AgFe2NaS4 [Pc]
functional: r²SCAN
compression modulus: 52 GPa

Cu4WSe5 [P-1]
functional: r2SCAN+rVV10
atomic volume: 19 A^3/atom

H2N2O4Si3 [I-42d]
functional: HSE
computed E_g (direct): 5.80 eV

CuIrO3 [P2_12_12]
functional: r²SCAN
D_calc: 9.34 g/cc
E_hull (compound itself excluded from the hull): 167 meV per atom
energy of cohesion: 4.62 eV/atom
D(E_F): 0.44 per eV per atom

Ga11O4Y2 [R-3m]
functional: r²SCAN
D_calc: 5.63 g/cc
energy of cohesion: 4.21 eV/atom
D(E_F): 0.203 per eV per atom

Ga2S4Ti [P-3m1], j: 0.1, double counting: fixed, bands: pbesol, kelvin: 600
functional: PBEsol+DMFT at 600 K with J = 0.1 eV and a fixed double counting
smaller of the magnetic-ion shares of the valence and conduction band edge states in DMFT, taken as 0 when no gap exists or a wide band sets it: 0.00 %

GeMn2Nb4 [Cmmm]
functional: r²SCAN
maximum local magnetic moment: 3.03 Bohr magnetons
magnetization: 0.00 T
magnitude of the spin polarization at the Fermi level: 0.00 %
ferromagnetic stabilization energy relative to the lowest competing magnetic order: -91 meV per magnetic atom

CaCoInSiV4 [Pmma], spin-unpolarized
functional: r²SCAN
formation enthalpy: -0.4 eV/atom

awaruite (FeNi3)
functional: r²SCAN
maximum local magnetic moment: 3.19 Bohr magnetons
magnetization: 1.43 T
magnitude of the spin polarization at the Fermi level: 57 %
ferromagnetic stabilization energy relative to the lowest competing magnetic order: 112 meV per magnetic atom
experiment: ordered moment = 3.1 μB (single crystal, for Fe, 300 K, atomically ordered, neutron scattering), saturation magnetisation = 1.265 T (300 K)

F2Ru3Se5 [Pca2_1]
functional: r2SCAN+rVV10
remark: the magnetic order is undecided
maximum local magnetic moment: 0.86 Bohr magnetons
magnetization: 0.00 T
magnitude of the spin polarization at the Fermi level: 0.00 %
ferromagnetic stabilization energy relative to the lowest competing magnetic order: -4 meV per magnetic atom

C2CrV2 [I4/mmm]
functional: r²SCAN
shear modulus G: 152 GPa
modulus of elasticity in tension: 371 GPa

Li2Sb2Te2Ti3 [P-3m1]
functional: r²SCAN
compression modulus: 55 GPa

Ga2GeTe4 [P1]
functional: r2SCAN+rVV10
formation enthalpy: -0.3 eV/atom

Al2FeLu [Cmcm]
functional: r²SCAN
shear modulus G: 55 GPa
modulus of elasticity in tension: 137 GPa

LiScRhSb [F-43m]
functional: HSE
computed electronic band gap: 1.1 eV

O4SSr2W [P2/c]
functional: r²SCAN
D_calc: 4.86 g/cc
E_hull (compound itself excluded from the hull): 86 meV per atom
energy of cohesion: 5.93 eV/atom

N2NbV [P6_3/mmc]
functional: GGA-PBEsol
magnetization M: 0.0 Bohr magnetons per atom

MnRhO2(SeO3) [P21/c]
functional: HSE06+D3
computed electronic band gap: 0.1 eV

O4Pb3Ti [Pmc2_1]
functional: r2SCAN+U+rVV10
magnetization M: 0.0 Bohr magnetons per atom

Ni2Pd15Sr7 [P-3m1]
functional: GGA-PBEsol
formation enthalpy: -0.5 eV/atom

spinel CuIn5S8, (210) surface
functional: r2SCAN+rVV10
surface energy per unit area: 0.6 J/m²

Ni3MnFe2O8 [Imma]
functional: HSE
magnetization M: 0.0 Bohr magnetons per atom

Mg4O5Sn [R-3m]
functional: r2SCAN+rVV10
D_calc: 4.56 g/cc
E_hull (compound itself excluded from the hull): 299 meV per atom
energy of cohesion: 4.91 eV/atom
D(E_F): 0.00 per eV per atom

NaLaTaMoO6 [P21]
functional: r²SCAN
shear modulus G: 74 GPa
modulus of elasticity in tension: 192 GPa

O5Sr2Te [I4/mcm]
functional: r²SCAN
atomic volume: 16 A^3/atom

GeIn2PdTe5 [P2_1]
functional: r2SCAN+rVV10
E_hull (compound itself excluded from the hull): 57 meV per atom
D(E_F): 0.14 per eV per atom

Al3CoNi [P3m1]
functional: r²SCAN
formation enthalpy: -0.5 eV/atom

BiO6Ti2 [P2_12_12]
functional: r2SCAN+rVV10
formation enthalpy: -2.6 eV/atom

CrRhSn2 [P4/mmm]
functional: r²SCAN
magnetization M: 0.0 Bohr magnetons per atom

LiPZn [F-43m]
functional: r²SCAN
formation enthalpy: -0.7 eV/atom

Cu3O4Ru [C2/m]
functional: r²SCAN
remark: the magnetic order is undecided
magnetization M: 0.0 Bohr magnetons per atom

Al2FeTe6Zn [P2]
functional: r2SCAN+rVV10
atomic volume: 29 A^3/atom